Calculations on In replacing Ni (InNi) in β1-trinickel silicide (1 in every 24 substituted) with HSE06 yield a density of states within about 0.4 eV of the Fermi energy of 0.281 states/eV per atom.
Calculations on the (111) surface of Tl2ReCl6 in Fm-3m (11.2 Å film) with HSE06 (remark: not the ground state) yield an ionization potential (IP) of 6.8 eV.
Calculations on a freestanding sheet of BiSnSbTe4 in No. 10 (2-layer-thick film) with r²SCAN+rVV10 yield a hole conductivity effective mass (directional harmonic mean) of 0.382 m_e.
Calculations on Hf2Zr2C in C2/m with HSE06 yield a density of states within about 0.4 eV of the Fermi energy of 0.540 states/eV per atom.
Calculations on Sn substituting for Zr (next to 3 C and 3 N) in Zr2TiCN2 in P3m1 (1 in 8) with vdW-DF-cx yield a density of states within about 0.4 eV of the Fermi energy of 0.335 states/eV per atom.
Calculations on P replacing As (PAs) in SnLa4AsS2 in No. 10 (1 in every 4 substituted) with LDA yield a density of states within about 0.4 eV of the Fermi energy of 0.334 states/eV per atom.
Calculations on Ag replacing Cu (AgCu) in HCuOF in No. 14 (1 in every 8 substituted) with HSE06 yield a lattice parameter along the a axis of 5.109 angstrom, a lattice parameter b of 6.509 angstrom, a c-axis length of 5.409 angstrom, a mean dopant-site bond length (CN = 4) of 2.133 angstrom and a ΔV/V (per-atom volumes) of 2.786 %.
Calculations on a (110)-oriented surface of intermetallic Ni3In4 in No. 12 (3.9 Å thick film) with GGA-PBEsol yield a work function of 4.1 eV.
Calculations on Co replacing Pt (CoPt) (4-fold site) in barium platinum copper germanide Ba2Pt3CuGe4 in No. 21 (1 in every 9 substituted) with HSE06 yield a density of states within about 0.4 eV of the Fermi energy of 0.406 states/eV per atom.
Calculations on NbBC in No. 187 with GGA-PBEsol yield a K_0 of 301 GPa.
With GGA-PBEsol, we obtain for a (001)-oriented surface of intermetallic Ru2Ni in No. 63 (6.3 Å thick film) a work function of 5.2 eV.
Calculations on Au substituting for Zn in MgZnSi2P4 in I-4 (1 in 5) with r²SCAN0 (remark: doubtful) yield a calculated largest eigenvalue gap in the neighborhood of the Fermi level of 1.179 eV.
With GGA-PBEsol, we obtain for Os substituting for Fe (site 2 of 3) in Fe6GaSi in P4/mmm (16.7% Os) a lattice parameter along the a axis of 3.901 angstrom, a c-axis length of 5.991 angstrom, a mean dopant-site bond length (CN = 8) of 2.516 angstrom and a ΔV/V (per-atom volumes) of 3.932 %.
With HISS, we obtain for a neutral native Li interstitial (Li(i)) in ordered Cs0.6Li0.4Br in No. 44 (30-atom supercell) a calculated largest eigenvalue gap in the neighborhood of the Fermi level of 4.960 eV, a calculated energy separation between the highest filled and lowest empty states of 0.342 eV, a total magnetic moment per cell of 1 μB and a highest spin moment of any atom of 0.103 μB.
With r²SCAN, we obtain for BiSbGeO5 in No. 8 a hole conductivity effective mass (directional harmonic mean) of 3.277 m_e and a ΔE_mix vs. Cmc21 Bi2GeO5 and Cmc21 Sb2GeO5 of 5.631 meV per atom.
Calculations on Al replacing Pt (AlPt) in intermetallic Ba2PtZn3Ga4 in No. 115 (1 in every 4 substituted) with r²SCAN yield a density of states within about 0.4 eV of the Fermi energy of 0.440 states/eV per atom.
Calculations on Y8C2BiSb3 in No. 38 with r²SCAN+SOC yield a density of states within about 0.4 eV of the Fermi energy of 0.686 states/eV per atom.
Calculations on a neutral Nb interstitial in NbWIrO9 in P3 (36-atom cell, from the pure elements) with r²SCAN (remark: doubtful) yield a defect formation enthalpy ΔH_f of -9.2 eV.
With HSEsol, we obtain for intermetallic Ir2Sn3 in No. 15 a density of states within about 0.2 eV of the Fermi energy of 0.265 states/eV per atom.
Calculations on dizirconium silicide (Zr2Si) in No. 140 with r²SCAN+rVV10 yield a density of states within about 0.4 eV of the Fermi energy of 0.512 states/eV per atom.
Calculations on A15 Mo3Ge in No. 223 with r²SCAN-L yield a density of states within about 0.4 eV of the Fermi energy of 0.512 states/eV per atom.
Calculations on HgCd2Ag3P3S12 in No. 5 with GGA-PBEsol yield a hole conductivity effective mass (directional harmonic mean) of 0.725 m_e and a ΔE_mix vs. I-4 AgHgPS4 and I-4 AgCdPS4 of -0.077 meV per atom.
With r²SCAN, we obtain for a (110)-oriented surface of Al2GeSe in No. 122 (4.1 Å thick film) an average nearest-neighbor distance of 2.410 angstrom, a slab thickness between the outermost nuclei of 3.018 angstrom and a min. internuclear distance of 2.401 angstrom.
Calculations on a neutral vacant Zn site (VZn) (next to 4 Ir and 6 Zn) in intermetallic CaIr4Zn8 in No. 139 (supercell size: 26 atoms, reference: pure elements) with r²SCAN+SOC (remark: doubtful: it includes the strain energy of another functional's geometry) yield a defect formation enthalpy ΔH_f of 1.9 eV.
With GGA-PBEsol, we obtain for the silver indium hafnium sulfide AgInHfS3 in No. 63 a lowest zone-center optical phonon frequency (negative if imaginary) of 13.30 cm⁻¹.
Calculations on Au3ZnPt8Ni8Sc4 in No. 42 with GGA-PBEsol yield a density of states within about 0.4 eV of the Fermi energy of 0.791 states/eV per atom and a ΔE_mix vs. Imm2 ScNi2Pt2Au and Imm2 ScNi2Pt2Zn of -7.220 meV per atom.
Calculations on intermetallic CrFe5Ni6 in No. 12 with GGA-PBEsol (remark: doubtful) yield a heat of formation of 0.0 eV/atom.
With SCAN+rVV10, we obtain for Hg3Cd3S2Se4 in No. 1 (remark: doubtful: it includes the strain energy of another functional's geometry) a heat of formation of -0.4 eV/atom.
With HSE06, we obtain for a (110)-oriented surface of ruthenium iridium oxide RuIrO4 in No. 109 (4.5 Å thick film) (remark: doubtful: it includes the strain energy of another functional's geometry) a surface energy of 2.1 J/m².
Calculations on intermetallic NbIr2Cu in No. 139 with HSE06 yield a density of states within about 0.4 eV of the Fermi energy of 0.375 states/eV per atom, a G_VRH of 112.9 GPa, an E_VRH of 298.2 GPa, an elastic constant C11 of 377.9 GPa, an elastic constant C12 of 195.2 GPa and an elastic constant C13 of 248.0 GPa.
Calculations on a (010)-oriented surface of yttrium nickel silicide Y3Ni2Si2 in No. 71 (6.1 Å thick film) with LDA (remark: doubtful: it includes the strain energy of another functional's geometry) yield a surface energy of 1.7 J/m².
With HISS, we obtain for a (110)-oriented surface of palladium germanide Pd5Ge in No. 12 (8.9 Å thick film) a calculated energy band gap of 0.0 eV.